Relaxed structures from a DFT study of interstitial F near the interface of HfO2/SiO2 on Si(001) (model 2)

They can include metastable forms and reference structures, such as a clean host or a free molecule. Learned potentials proposed many of the starting structures, and made any amorphous part.

A periodic cell (FH4Hf33O130Si122, charge -1), relaxed in HSE06:
290
Lattice="10.8885 0 0 0 10.8885 0 -0.2638 -0.329 39.0348" pbc="T T T"
O 7.935 7.928 0.246
O 2.707 8.06 0.33
O 2.664 2.531 0.398
Si 7.351 1.586 0.65
Si 1.622 6.883 0.646
Si 8.998 9.128 0.576
Si 8.959 3.401 0.743
Si 6.808 6.834 0.699
Si 1.566 1.387 0.767
Si 3.746 3.676 0.8
Si 3.827 9.169 0.776
Si 10.752 8.001 1.777
Si 5.46 2.489 1.868
Si 8.01 5.2 1.928
Si 10.762 2.504 1.978
Si 2.616 5.282 2.075
Si 5.354 8.004 2.104
Si 2.662 10.704 2.081
Si 8.084 10.724 2.057
Si 9.442 6.605 3.221
Si 4.089 1.183 3.334
Si 6.682 3.882 3.34
Si 1.202 9.314 3.29
Si 9.509 1.118 3.402
Si 1.201 3.916 3.352
Si 4.009 6.599 3.42
Si 6.688 9.407 3.415
Si 2.656 2.553 4.646
Si 8.1 7.976 4.643
Si 8.089 2.523 4.672
Si 5.355 5.224 4.74
Si 10.754 5.286 4.689
Si 2.591 7.981 4.676
Si 10.83 10.655 4.747
Si 5.341 10.729 4.779
Si 1.319 1.172 6.029
Si 9.42 3.901 6.046
Si 1.252 6.623 6.046
Si 6.736 6.619 6.029
Si 6.735 1.198 6.076
Si 3.977 3.889 6.08
Si 3.95 9.336 6.06
Si 9.435 9.313 6.069
Si 10.821 2.534 7.368
Si 5.372 2.55 7.428
Si 2.617 5.273 7.409
Si 8.072 5.265 7.407
Si 5.345 7.967 7.381
Si 10.801 7.967 7.424
Si 2.628 10.707 7.428
Si 8.076 10.7 7.411
Si 9.452 1.188 8.742
Si 6.707 9.322 8.746
Si 4.012 1.173 8.756
Si 1.266 3.9 8.753
Si 6.725 3.926 8.792
Si 3.985 6.629 8.775
Si 9.432 6.612 8.769
Si 1.261 9.34 8.781
Si 2.659 2.553 10.084
Si 8.136 2.579 10.122
Si 10.779 5.245 10.113
Si 5.349 5.279 10.141
Si 8.07 7.973 10.117
Si 5.359 10.687 10.095
Si 10.753 10.68 10.11
Si 2.634 7.999 10.151
Si 1.262 1.179 11.364
Si 6.76 1.166 11.384
Si 4.011 3.891 11.485
Si 1.225 6.614 11.458
Si 6.725 6.631 11.503
Si 9.393 9.33 11.511
Si 4.016 9.367 11.507
Si 9.47 3.934 11.562
Si 0.021 2.514 12.806
Si 5.444 2.491 12.757
Si 2.6 5.266 12.787
Si 8.031 10.74 12.837
Si 2.585 10.768 12.755
Si 8.049 5.29 12.926
Si 10.738 7.939 12.857
Si 5.416 8.029 12.871
Si 3.968 1.247 14.081
Si 9.489 1.184 14.112
Si 3.996 6.622 14.094
Si 1.26 9.358 14.085
Si 1.37 3.847 14.227
Si 6.726 3.808 14.234
Si 6.66 9.48 14.314
Si 9.343 6.689 14.358
Si 4.953 4.888 15.305
Si 3.386 3.11 15.415
Si 10.544 4.934 15.381
Si 2.799 8.168 15.367
Si 10.651 10.537 15.427
Si 8.379 2.665 15.54
Si 4.871 10.541 15.536
Si 8.277 8.464 15.688
O 9.421 3.868 15.89
O 3.869 9.294 15.884
O 9.534 9.464 15.983
H 0.412 0.28 16.607
O 2.062 7.479 16.635
H 5.257 5.237 16.721
O 0.463 5.338 16.709
O 8.055 1.9 16.933
O 5.046 0.407 16.973
O 3.791 2.705 16.977
O 7.555 8.337 17.162
Si 1.187 6.479 17.539
Si 4.647 1.686 17.904
O 0.009 7.334 18.218
Si 7.613 1.47 18.44
O 2.155 5.646 18.534
O 7.567 10.723 18.483
O 6.087 2.075 18.575
Si 7.576 9.111 18.602
O 3.594 1.503 19.144
O 3.889 7.461 19.064
O 8.904 8.632 19.387
O 4.165 9.987 19.387
O 8.651 2.045 19.538
O 6.318 8.548 19.478
Si 10.337 7.906 19.615
Si 3.079 6.217 19.72
Si 4.747 8.568 19.872
Si 3.628 0.34 20.242
O 4.194 5.21 20.263
O 0.574 8.787 20.285
O 10.462 3.837 20.551
O 9.94 6.613 20.57
Si 9.652 2.433 20.806
O 6.793 5.825 20.791
O 2.213 -0.098 20.935
O 2.016 6.593 20.906
O 10.736 1.186 20.985
Si 5.425 5.151 21.313
O 4.247 8.4 21.415
O 4.577 0.684 21.484
O 5.569 3.601 21.684
Hf 8.268 6.713 21.749
Hf 1.937 8.532 21.747
O 6.975 10.46 21.691
Hf 0.254 5.263 21.838
Si 1.01 0.571 21.917
O 8.778 2.483 22.172
O 9.107 8.646 22.214
Si 5.703 0.223 22.505
O 6.839 7.978 22.675
Si 7.72 9.379 22.658
O 0.664 10.047 22.684
O 9.243 5.461 22.838
O 5.091 5.801 22.811
O 1.675 1.598 22.916
O 0.024 3.702 23.032
O 0.576 7.403 22.981
O 2.028 5.066 23.131
O 6.117 1.496 23.422
O 2.933 8.22 23.528
Hf 5.442 3.514 23.627
Hf 4.933 7.739 23.664
O 5.423 9.999 23.679
Hf 9.152 3.35 23.931
O 8.2 10.127 24.004
Hf 1.645 3.22 24.11
Hf 10.356 8.918 24.074
O 7.238 4.005 24.249
O 3.696 2.801 24.27
Hf 1.952 6.605 24.487
O 8.942 7.788 25.012
Hf 6.743 0.403 25.205
O -0.094 2.449 25.209
O 3.818 6.582 25.183
O 8.306 1.881 25.256
O 0.63 5.269 25.34
O 6.148 7.536 25.325
O 0.096 10.295 25.436
O 0.645 7.862 25.614
O 5.238 4.386 25.802
O 9.103 4.519 25.899
O 5.862 1.985 26.054
O 2.089 3.414 26.107
Hf 9.966 6.383 26.142
Hf 9.835 0.868 26.317
Hf 3.944 2.722 26.38
Hf 7.188 3.635 26.383
O 5.755 10.066 26.441
Hf 7.461 8.578 26.533
O 8.248 10.489 26.506
Hf 5.157 6.288 26.781
Hf 0.249 3.741 27.007
O 3.362 0.953 27.195
Hf 1.223 9.477 27.207
O 3.109 8.777 27.253
O 6.831 5.242 27.523
O 8.934 7.55 27.52
O 9.749 2.381 27.676
O 0.087 0.099 27.891
O -0.171 5.571 27.86
O 6.202 7.786 27.888
Hf 4.523 10.096 28.139
O 3.952 3.475 28.247
O 3.794 6.198 28.245
O 7.244 2.81 28.274
O 1.147 2.672 28.441
O 0.722 8.044 28.489
Hf 2.904 1.875 29.121
O 6.483 10.082 29.074
O 2.331 10.084 29.188
Hf 9.908 7.12 29.328
Hf 2.702 7.748 29.294
O 4.644 0.837 29.373
O 8.654 0.706 29.529
Hf 6.65 1.261 29.514
Hf 10.531 1.435 29.483
Hf 7.17 4.475 29.549
O 4.442 8.625 29.688
O 8.888 5.418 29.754
Hf 4.117 4.786 29.948
O 5.946 6.017 29.949
Hf 6.369 8.113 29.981
O 8.516 8.4 30.146
O 5.657 3.158 30.261
O 1.554 1.287 30.511
O 2.742 6.093 30.527
O 2.817 3.37 30.566
O 10.52 10.546 30.831
O 10.49 2.877 30.989
O -0.164 6.434 31.016
O 1.795 8.281 31.108
Hf 1.656 10.262 31.243
Hf 8.531 10.355 31.237
O 7.155 1.157 31.408
O 7.824 3.83 31.402
Hf 9.716 4.682 31.582
O 6.729 9.319 31.707
Hf 1.545 2.769 32.065
O 4.945 4.739 32.069
O 3.414 10.51 32.092
Hf 1.555 6.547 32.249
Hf 6.123 2.827 32.326
O 5.564 7.339 32.392
O 0.831 4.597 32.486
O 1.137 0.741 32.956
F 3.276 2.802 32.964
Si 4.779 6.024 33.047
O 5.256 1.239 33.13
Si 6.192 8.68 33.109
O 8.861 10.366 33.228
O 9.065 5.314 33.333
O 3.248 6.384 33.28
Si 4.264 0.036 33.396
O 0.592 7.58 33.633
O 5.101 9.588 33.858
O 6.569 3.444 34.139
O 7.44 8.409 34.115
O 5.579 5.859 34.434
Si 1.673 0.936 34.472
O 1.387 2.578 34.543
O 3.182 0.399 34.596
Si 8.555 9.532 34.571
Si 9.206 5.169 34.915
Si 0.026 7.649 35.117
O 10.074 3.827 35.242
Si 6.358 4.645 35.157
O 9.92 8.926 35.223
O 10.003 6.398 35.566
O 0.822 0.335 35.718
Si 0.696 3.527 35.681
O 7.803 5.107 35.707
O 7.874 10.344 35.828
O 1.562 4.858 35.876
O 1.302 7.533 36.157
O 5.431 4.321 36.447
Si 1.868 6.154 36.8
O 0.671 2.612 37.019
O 3.481 6.17 37.021
Si 0.242 1.048 37.05
O 9.528 0.981 37.133
Si 8.331 -0.09 37.299
Si 4.646 5.17 37.552
O 7.119 0.625 38.143
O 1.086 5.894 38.219
O 8.945 9.569 38.191
O 0.844 0.375 38.394
H 9.069 3.462 38.396
O 5.716 6.02 38.428
O 3.957 4.046 38.471
H 4.184 9.43 38.597

A periodic cell (FH8Hf66O260Si244, charge -1), relaxed in HSE06:
579
Lattice="10.8885 10.8885 0 -10.8885 10.8885 0 -0.2638 -0.329 39.0348" pbc="T T T"
O -2.937 7.971 0.219
O 7.948 7.965 0.221
O 2.719 8.077 0.298
O 2.728 18.954 0.29
O -8.211 13.449 0.373
O 2.67 13.46 0.369
Si 1.635 6.899 0.62
Si -1.873 9.166 0.567
Si 9.014 9.16 0.566
Si -3.532 12.501 0.645
Si 7.361 12.502 0.647
Si 1.646 17.774 0.62
Si -1.915 3.428 0.737
Si -4.055 6.869 0.681
Si 6.826 6.868 0.681
Si -9.305 12.298 0.737
Si 1.573 12.315 0.74
Si -1.92 14.317 0.738
Si -7.05 9.182 0.752
Si 3.836 9.187 0.754
Si -7.133 14.592 0.795
Si 3.756 14.592 0.805
Si -0.123 8.022 1.76
Si -0.119 18.903 1.752
Si -2.864 5.229 1.917
Si -5.421 13.398 1.863
Si 5.469 13.396 1.865
Si -2.869 16.118 1.918
Si -0.113 2.52 1.961
Si 2.664 10.728 2.048
Si 8.091 10.747 2.049
Si -0.119 13.417 1.971
Si 2.62 5.304 2.065
Si -5.525 8.023 2.087
Si 5.36 8.025 2.088
Si -8.218 10.719 2.054
Si -2.799 10.75 2.05
Si 2.624 16.191 2.077
Si -1.431 6.627 3.207
Si -1.431 17.514 3.203
Si 1.209 3.934 3.338
Si 1.212 9.34 3.269
Si -6.793 12.082 3.314
Si 4.093 12.083 3.315
Si -4.198 14.797 3.326
Si 1.208 14.825 3.347
Si 6.692 14.798 3.325
Si 1.212 20.222 3.267
Si 4.016 6.62 3.406
Si -4.194 9.424 3.401
Si 6.694 9.425 3.401
Si -1.372 12.028 3.392
Si 9.52 12.027 3.388
Si 4.021 17.51 3.41
Si -2.778 7.992 4.632
Si -8.224 13.454 4.632
Si 2.665 13.455 4.636
Si -2.778 18.88 4.63
Si -0.127 5.303 4.678
Si 2.598 8.005 4.662
Si -0.05 10.672 4.734
Si -2.794 13.435 4.662
Si 8.096 13.434 4.659
Si -5.528 16.133 4.729
Si 5.364 16.132 4.732
Si -0.129 16.194 4.681
Si 2.598 18.892 4.664
Si -0.05 21.558 4.731
Si -5.542 10.745 4.766
Si 5.345 10.745 4.765
Si -1.462 3.919 6.034
Si -4.143 6.636 6.019
Si 1.26 6.64 6.031
Si -6.931 9.355 6.049
Si 3.957 9.354 6.049
Si -9.562 12.073 6.015
Si 1.326 12.074 6.018
Si -1.463 14.809 6.036
Si -4.144 17.524 6.016
Si 1.26 17.529 6.033
Si -1.444 9.33 6.056
Si -4.149 12.104 6.062
Si 6.74 12.104 6.06
Si -6.904 14.793 6.065
Si 3.986 14.793 6.067
Si -1.444 20.218 6.054
Si -0.061 2.547 7.357
Si -2.81 5.28 7.4
Si 2.622 5.287 7.398
Si -5.538 7.983 7.372
Si -0.081 7.981 7.415
Si 5.351 7.983 7.372
Si -8.255 10.722 7.421
Si -2.806 10.715 7.4
Si 2.634 10.721 7.421
Si 8.081 10.715 7.398
Si -0.061 13.437 7.359
Si -5.511 13.454 7.42
Si 5.379 13.453 7.42
Si -2.812 16.17 7.401
Si 2.623 16.175 7.399
Si -0.082 18.87 7.416
Si 1.271 3.914 8.741
Si -4.176 9.336 8.736
Si 6.713 9.337 8.735
Si -6.871 12.075 8.748
Si -1.43 12.089 8.731
Si 4.019 12.075 8.748
Si 9.458 12.088 8.73
Si 1.271 14.803 8.743
Si -1.449 6.625 8.761
Si 3.992 6.641 8.763
Si 1.268 9.352 8.772
Si -4.158 14.827 8.783
Si 6.732 14.826 8.783
Si -1.45 17.515 8.761
Si 3.992 17.53 8.764
Si 1.267 20.241 8.771
Si -0.103 5.256 10.108
Si -2.815 7.984 10.111
Si 2.639 8.008 10.145
Si -5.524 10.699 10.089
Si -0.13 10.692 10.103
Si 5.364 10.699 10.09
Si -8.226 13.453 10.078
Si -2.748 13.477 10.116
Si 2.663 13.453 10.078
Si 8.141 13.476 10.116
Si -0.104 16.146 10.108
Si -5.535 16.178 10.134
Si 5.354 16.178 10.134
Si -2.815 18.874 10.112
Si 2.639 18.897 10.144
Si -0.131 21.581 10.103
Si -9.623 12.077 11.357
Si -4.125 12.065 11.378
Si 1.265 12.078 11.357
Si 6.764 12.064 11.378
Si -4.16 6.642 11.495
Si 1.23 6.625 11.452
Si -1.492 9.343 11.503
Si -6.868 9.377 11.501
Si 4.021 9.376 11.501
Si -6.874 14.79 11.479
Si 4.015 14.79 11.479
Si -4.161 17.53 11.495
Si 1.23 17.515 11.452
Si -1.492 20.231 11.504
Si -1.414 3.943 11.555
Si -1.414 14.832 11.555
Si 0.023 2.517 12.805
Si 2.604 5.275 12.783
Si -2.857 10.749 12.833
Si 8.032 10.749 12.835
Si -8.302 10.778 12.752
Si 2.586 10.777 12.752
Si -5.441 13.388 12.754
Si 0.024 13.407 12.805
Si 5.448 13.388 12.754
Si 2.604 16.164 12.783
Si -2.837 5.3 12.919
Si -0.147 7.947 12.851
Si -5.47 8.037 12.867
Si 5.418 8.036 12.869
Si -2.837 16.189 12.92
Si -0.147 18.836 12.852
Si -1.398 1.188 14.109
Si 3.999 6.627 14.093
Si 1.261 9.364 14.08
Si -6.917 12.141 14.076
Si -1.397 12.076 14.106
Si 3.972 12.141 14.075
Si 4.001 17.516 14.09
Si 1.262 20.253 14.08
Si 1.38 3.846 14.22
Si -4.155 14.705 14.228
Si 1.381 14.736 14.221
Si 6.733 14.705 14.228
Si -1.541 6.695 14.349
Si -4.226 9.486 14.308
Si 6.663 9.485 14.31
Si -1.54 17.583 14.35
Si -5.927 15.783 15.304
Si 4.961 15.784 15.303
Si -0.34 4.936 15.368
Si -8.086 8.175 15.363
Si 2.8 8.175 15.366
Si -0.238 10.541 15.424
Si -7.494 14.001 15.415
Si 3.394 14.002 15.413
Si -0.34 15.825 15.372
Si -0.236 21.431 15.425
Si -2.505 2.669 15.539
Si -6.014 10.546 15.531
Si 4.874 10.545 15.53
Si -2.503 13.556 15.536
Si -2.609 8.468 15.684
Si 8.282 8.468 15.685
O -1.458 3.869 15.89
O -7.017 9.301 15.883
O 3.87 9.301 15.883
O -1.458 14.756 15.89
O -1.355 9.471 15.989
O -1.353 20.36 15.989
O 2.069 7.49 16.642
H -10.473 11.176 16.603
H 0.413 11.175 16.603
O 2.074 18.373 16.638
H 5.269 5.246 16.719
O 0.46 5.35 16.7
H 5.268 16.136 16.718
O 0.455 16.24 16.706
O -2.833 12.792 16.933
O 8.053 12.799 16.938
O -5.838 11.295 16.974
O 5.05 11.295 16.973
O -7.098 13.595 16.981
O 3.79 13.596 16.98
O -3.33 8.335 17.163
O 7.565 8.335 17.166
Si 1.185 6.486 17.53
Si 1.188 17.375 17.53
Si -6.24 12.574 17.902
Si 4.644 12.572 17.901
O 0.007 7.341 18.215
O 0.016 18.239 18.215
Si -3.276 12.355 18.434
Si 7.608 12.357 18.438
O 2.14 5.646 18.534
O -3.319 10.719 18.488
O 7.572 10.72 18.486
O 2.144 16.535 18.535
Si -3.315 9.108 18.6
Si 7.578 9.109 18.602
O -4.801 12.96 18.578
O 6.081 12.957 18.582
O -6.992 7.441 19.079
O 3.897 7.439 19.072
O -7.29 12.385 19.146
O 3.589 12.379 19.14
O -1.998 8.616 19.403
O -6.733 9.973 19.396
O 4.147 9.967 19.391
O -1.991 19.51 19.405
O -2.247 2.039 19.548
O -4.571 8.546 19.486
O 6.318 8.551 19.483
O -2.236 12.925 19.538
Si -0.557 7.901 19.61
Si -0.548 18.793 19.613
Si 3.07 6.203 19.719
Si 3.073 17.089 19.721
Si -6.142 8.557 19.879
Si 4.747 8.554 19.873
Si -7.263 11.222 20.242
Si 3.625 11.219 20.237
O 4.176 5.184 20.264
O 0.563 8.781 20.294
O 4.174 16.071 20.273
O 0.574 19.669 20.301
O -0.431 3.817 20.569
O -0.95 6.604 20.567
O -0.423 14.707 20.563
O -0.939 17.494 20.565
Si -1.247 2.414 20.812
O -4.118 5.806 20.793
Si -1.237 13.303 20.803
O -4.107 16.712 20.773
O 2.012 6.585 20.91
O -8.679 10.784 20.938
O 2.016 17.47 20.914
O -0.167 1.165 20.994
O 2.216 10.781 20.951
O -0.151 12.06 20.988
Si -5.468 16.023 21.294
Si 5.406 16.016 21.318
O -6.645 8.39 21.425
O 4.248 8.383 21.42
O -6.323 11.563 21.494
O 4.583 11.566 21.473
Hf -2.638 6.709 21.724
Hf 1.933 8.525 21.741
O -3.925 10.458 21.713
O 6.985 10.465 21.715
O -5.3 14.476 21.671
O 5.551 14.467 21.7
Hf -2.625 17.599 21.72
Hf 1.947 19.407 21.744
Hf 0.238 5.256 21.835
Hf 0.248 16.138 21.835
Si -9.884 11.444 21.918
Si 1.008 11.449 21.926
O -2.117 2.464 22.184
O -1.798 8.642 22.229
O -2.11 13.349 22.172
O -1.784 19.533 22.236
Si -5.201 11.109 22.521
Si 5.693 11.101 22.509
O -4.064 7.965 22.677
O 6.829 7.962 22.656
Si -3.19 9.369 22.674
Si 7.706 9.362 22.672
O -10.217 10.032 22.694
O 0.659 10.036 22.691
O -1.681 5.454 22.823
O -5.81 5.777 22.822
O 5.084 5.774 22.802
O -1.666 16.342 22.817
O -9.229 12.481 22.917
O 1.662 12.481 22.93
O 0.559 7.389 22.986
O 0.579 18.271 22.987
O 0.001 3.716 23.059
O 2.017 5.053 23.135
O 0.009 14.598 23.057
O 2.03 15.93 23.139
O -4.797 12.382 23.446
O 6.088 12.373 23.442
O -7.957 8.198 23.538
O 2.919 8.203 23.525
Hf 4.922 7.728 23.641
Hf -5.451 14.421 23.612
Hf 5.413 14.396 23.638
Hf -5.96 7.723 23.67
O -5.479 9.993 23.697
O 5.396 9.978 23.667
Hf -1.759 3.341 23.935
Hf -1.756 14.216 23.927
O -2.718 10.102 24.033
Hf 1.63 3.207 24.109
Hf -0.552 8.894 24.057
O 8.148 10.074 24.052
Hf 1.627 14.094 24.131
Hf -0.515 19.776 24.063
O -3.683 3.989 24.274
O -7.197 13.7 24.266
O 3.682 13.686 24.32
O -3.658 14.882 24.26
Hf 1.942 6.591 24.485
Hf 1.959 17.467 24.488
O -1.954 7.768 25.025
O -1.936 18.635 24.994
O -0.11 2.431 25.214
O 3.803 6.577 25.189
Hf -4.183 11.275 25.226
Hf 6.727 11.289 25.213
O -0.113 13.318 25.216
O 3.822 17.441 25.191
O -4.75 7.531 25.34
O 6.143 7.511 25.296
O -2.603 12.747 25.252
O 8.291 12.76 25.275
O 0.621 5.266 25.358
O 0.07 10.281 25.423
O 0.649 16.123 25.361
O 0.086 21.151 25.443
O 0.64 7.859 25.624
O 0.648 18.72 25.618
O -5.649 15.279 25.785
O -1.793 4.499 25.91
O 5.215 15.252 25.874
O -1.793 15.385 25.91
O 2.073 3.4 26.108
O -5.029 12.866 26.097
O 5.835 12.852 26.092
O 2.063 14.246 26.145
Hf -0.918 17.238 26.134
Hf -0.933 6.367 26.156
Hf -1.054 0.845 26.324
Hf -1.082 11.739 26.292
Hf -3.71 3.606 26.396
O 5.744 10.044 26.418
Hf -6.942 13.635 26.362
Hf 3.924 13.607 26.433
Hf -3.711 14.519 26.401
Hf -3.43 8.566 26.541
Hf 7.494 8.56 26.463
O -5.159 10.054 26.48
O -2.666 10.48 26.527
O 8.241 10.483 26.527
Hf -5.733 6.279 26.797
Hf 5.157 6.29 26.772
Hf 0.232 3.724 27.007
Hf 0.236 14.599 27.032
O -7.781 8.75 27.233
Hf -9.673 9.427 27.207
Hf 1.185 9.446 27.157
O 3.34 11.823 27.237
O -7.51 11.884 27.23
O 3.083 8.827 27.26
O -4.037 5.23 27.531
O -1.94 7.56 27.532
O -4.087 16.118 27.54
O -1.95 18.415 27.496
O -1.135 2.343 27.697
O -1.162 13.233 27.676
O 6.235 7.793 27.839
O 0.08 0.055 27.902
O -0.192 5.549 27.876
O -4.661 7.755 27.913
O 0.056 10.957 27.886
O -0.187 16.426 27.868
Hf 4.538 10.122 28.107
Hf -6.411 10.087 28.173
O -6.909 14.442 28.22
O 3.8 6.255 28.262
O -3.664 13.704 28.311
O 7.242 13.673 28.285
O 3.856 14.315 28.341
O 3.796 17.042 28.256
O 1.146 2.654 28.436
O 0.723 8.046 28.482
O 1.119 13.574 28.517
O 0.729 18.868 28.483
O 6.513 10.118 29.039
O -4.451 10.072 29.122
Hf -7.937 12.884 29.112
O -8.562 9.982 29.18
O 2.325 10.123 29.247
Hf 2.865 12.671 29.177
Hf -0.982 7.129 29.344
Hf 2.711 7.806 29.304
Hf -0.973 17.971 29.309
Hf 2.695 18.571 29.29
O -6.306 11.704 29.435
O 4.656 11.727 29.385
Hf -0.298 1.402 29.491
Hf -3.715 4.472 29.527
Hf -4.301 12.153 29.529
Hf -0.419 12.267 29.451
O -2.299 11.602 29.563
Hf 6.655 12.143 29.565
Hf -3.75 15.351 29.592
O -6.462 8.572 29.692
O 4.475 8.664 29.654
O 8.678 11.657 29.661
O -2.025 5.449 29.779
O -2.02 16.285 29.759
Hf 6.415 8.147 29.894
Hf 4.128 4.874 29.972
O -4.996 5.96 29.977
O 5.977 6.075 29.972
Hf -4.539 8.082 29.992
Hf 4.102 15.601 30.001
O -2.315 19.315 30.09
O -2.397 8.388 30.166
O 5.677 14.049 30.257
O -5.312 14.056 30.286
O 2.741 3.509 30.519
O 1.442 12.143 30.51
O -9.233 12.166 30.497
O 2.681 16.883 30.516
O 2.813 6.197 30.588
O -0.447 10.515 30.83
O 2.886 14.098 30.808
O -0.298 21.409 30.828
O -0.301 2.849 31.015
O -0.122 6.373 30.987
O -0.435 13.738 31.041
O -0.188 17.313 31.026
O 1.706 8.269 31.082
O 1.833 19.129 31.127
Hf -9.151 10.239 31.221
Hf 1.569 10.221 31.237
Hf 8.602 10.315 31.247
Hf -2.438 10.343 31.257
O -3.012 3.763 31.354
O -3.843 12.041 31.42
O -3.114 14.704 31.419
O 7.044 11.973 31.505
Hf -1.137 4.65 31.56
Hf -1.247 15.585 31.599
O 6.815 9.237 31.665
O -4.202 9.27 31.746
Hf 1.351 13.618 32.019
Hf 1.602 2.775 32.055
O 3.333 10.39 32.094
O -7.42 10.452 32.131
O 4.92 15.54 32.127
O -5.974 15.724 32.076
Hf 1.56 6.541 32.268
Hf 6.171 13.723 32.304
Hf 1.539 17.417 32.255
O -5.299 7.246 32.427
Hf -4.968 13.636 32.376
O 0.869 4.584 32.517
O 5.391 7.482 32.539
O 0.789 15.464 32.494
F -7.341 13.535 32.689
O -9.692 11.648 32.927
O 1.115 11.656 32.945
O 4.7 12.492 32.866
Si -6.109 5.957 33.09
Si 4.739 6.077 33.115
Si -4.699 8.597 33.15
Si 6.199 8.775 33.103
O 8.899 10.347 33.232
O -2.057 10.353 33.231
O -1.83 5.296 33.283
Si 4.183 11.038 33.286
O -5.527 11.97 33.311
O -1.874 16.294 33.315
O 3.242 17.204 33.282
O 3.189 6.339 33.391
Si -6.593 10.813 33.47
O 0.571 7.617 33.6
O 0.579 18.429 33.647
O 5.307 9.956 33.745
O -5.828 9.433 33.923
O -3.432 8.371 34.139
O 7.405 8.456 34.144
O -4.405 14.311 34.117
O 6.567 14.209 34.175
O 1.582 13.525 34.419
O 1.577 2.603 34.483
O -5.291 5.757 34.459
O 5.616 5.867 34.452
Si -9.179 11.814 34.452
Si 1.678 11.837 34.452
Si -2.34 9.522 34.585
Si 8.563 9.539 34.589
O -7.708 11.206 34.629
O 3.167 11.271 34.574
Si -1.636 5.128 34.86
Si -1.663 16.046 34.878
O -0.714 14.715 35.037
O -0.707 3.806 35.104
Si 0.026 7.65 35.096
Si 0.023 18.514 35.136
Si -4.492 4.548 35.181
O -0.97 8.923 35.23
Si -4.528 15.509 35.153
O -0.98 19.783 35.237
O -0.871 6.374 35.514
Si 0.796 3.544 35.6
Si 0.783 14.463 35.554
O -0.877 17.249 35.59
O -3.023 4.998 35.672
O -10.112 11.274 35.658
O 0.775 11.295 35.663
O -3.044 15.873 35.684
O 1.619 4.89 35.828
O -3.011 10.35 35.832
O 7.911 10.393 35.827
O 1.622 15.794 35.794
O 1.308 7.544 36.124
O 1.313 18.43 36.157
O -5.446 15.21 36.452
O 5.486 15.162 36.49
Si 1.901 6.177 36.775
Si 1.921 17.056 36.778
O 0.727 2.644 36.943
O 0.703 13.557 36.891
Si 0.251 1.096 37.019
O 3.513 6.204 36.997
Si 0.221 12.012 37.011
O 3.537 17.061 36.971
O -1.348 1.045 37.134
O -1.377 11.936 37.093
Si -2.553 10.837 37.294
Si 8.354 10.847 37.304
Si 4.667 5.198 37.547
Si 4.689 16.068 37.55
O -3.768 11.545 38.133
O 7.129 11.55 38.133
O 1.112 5.909 38.186
O -1.91 9.628 38.19
O 8.973 9.616 38.186
O 1.146 16.761 38.19
O -10.016 11.307 38.346
O 0.841 11.35 38.342
H -1.807 3.49 38.388
O -5.129 6.05 38.397
O 5.749 6.051 38.4
H -1.803 14.378 38.392
O 3.964 4.092 38.473
O 3.968 14.983 38.485
H -6.69 9.444 38.576
H 4.197 9.447 38.577
